Simulation summary

Calculations on Ta₂Nb₄Mo₅W (space group #8) with TM (remark: doubtful: it includes the strain energy of another functional's geometry) yield an enthalpy of mixing ΔH_mix from the P2/m end members TaNb₂Mo₃ and TaNb₂W₃ of -0.187 meV atom⁻¹.